Simulation summary

Calculations on Ta(NH3)Cl2 adsorbed on N-terminated ε-TaN(10-11) with rev-vdW-DF2 yield a shortest Ta–N bond length between adsorbate and surface of 1.97 Å, a shortest tantalum-tantalum bond from adsorbate to surface of 2.77 Å, a shortest Cl–Ta bond length between adsorbate and surface of 2.51 Å, a r_max(Ta–Cl), adsorbate-internal bonds of 2.51 Å, a d(Ta–N) in the adsorbate of 2.31 Å and a r_max(N–H), adsorbate-internal bonds of 1.03 Å.